First-principles data

## Cr (space group Im-3m, no. 229), (411) surface plane
r²SCAN results
γ_surf: 2.75 J/m^2
expt.: Cr (bcc, Im-3m): mean surface energy 2.32 J/m² (best value, extrapolated to 0 K)

## Pt2AsP3 (space group R-3, no. 148), (01-12) surface plane
r²SCAN+rVV10 results
remark: may be polar
γ_surf: 2.02 J/m^2